DFT results

| Compound | Symmetry | Case | Method | Remark | Result |
|---|---|---|---|---|---|
| the gas-phase dissociation Sn(OH)(dmap) → Sn(OH) + dmap | - | dmap: 1-dimethylamino-2-propoxo | PBE0-D3(BJ)//ωB97X-D3(BJ) | not checked against measurements | bond dissociation energy at 0 K 3.94 eV |
| gas-phase electron-impact dissociative ionization NiF(OH) + e⁻ → F⁺ + Ni(OH) + 2e⁻ | - | - | B2GP-PLYP-D3(BJ)//ωB97X-D3(BJ) | not checked against measurements; spin-contaminated; an electronic state is unsure | reaction threshold energy from thermochemistry at 0 K 22.84 eV |
| amorphous GaZnO_x (Ga/Zn = 1/1) | - | O atom (bonded to 3 Ga; 3.63 Å from the defect) at interstitial H (charge -1; as H on metal; nearest metals Zn at 1.7 Å, Zn at 1.8 Å, Ga at 2.5 Å, Zn at 3.1 Å and Ga at 3.3 Å) | DFT-r2SCAN | not checked against measurements; a learned potential made the glass; usually not the lowest form at this charge; without the cell's charged background, about 0.2 eV higher per unit of positive charge; with the core hole its sign may differ | initial-state ΔBE(O 1s) vs. the O mean in the defect-free film -0.43 eV; O 1s BE shift (initial state only, same atom, defective minus pristine) 0.01 eV |
| diamond cubic Si | Fd-3m | Mg on Si's site, charge -2, Td symmetry, atom: the defect's Mg, with 4 Si as neighbours | HSE06 at r2SCAN's lattice | - | highest local vibrational mode (LVM) frequency with only this atom allowed to move (64-site supercell, single-k-point sampling) 326 cm-1 |
| reaction RhF6* + Si* → RhF5* + SiF* on Si-terminated MnP-type RhSi(011) (axes b < a < c) | - | - | optB88-vdW//rev-vdW-DF2 | this method puts whole depositions too far uphill | ΔEr (each adsorbed species calculated separately) -2.39 eV |
| activated complex in the gas-phase abstraction reaction of SiHCl3 with atomic hydrogen that yields SiHCl2 and HCl | - | S = 1/2 pathway | ωB97X-D3(BJ) | - | absolute frequency of the imaginary mode 171 cm-1; length of the extra silicon-hydrogen bond connecting the two reaction partners 1.61 Å; MBO of the extra Si–H bond between the two reactants 0.57; net Hirshfeld charge on the first reactant moiety -0.04 e; total spin population on the atoms of the first reactant 0.72 |
| gas-phase electron-impact dissociative ionization BF(OH2) + e⁻ → F⁺ + B(OH2) + 2e⁻ | - | - | PBE0-D3(BJ)//ωB97X-D3(BJ) | not checked against measurements; the neutral has a lower form | reaction threshold energy from thermochemistry at 0 K 24.81 eV |
| amorphous HfO2 with 6.7 OH per 100 Å² of surface | - | hexamethyldisilazane adsorbed, in-plane cell area 1.19 nm² | transition-state theory on r2SCAN+rVV10 | not checked against measurements; one patch of a glass that a learned potential made | kB T² d ln k_des/dT for molecular desorption at 250 °C 1.01 eV; log10 of the pre-exponential for desorption of the adsorbed molecule without reaction, in s⁻¹, at 250 °C 19.0; decadic logarithm of the molecular desorption rate constant in s⁻¹ at 150 °C 7.0; decadic logarithm of the molecular desorption rate constant in s⁻¹ at 250 °C 9.3; decadic logarithm of the molecular desorption rate constant in s⁻¹ at 350 °C 10.8; decadic logarithm of the molecular desorption rate constant in s⁻¹ at 450 °C 11.9 |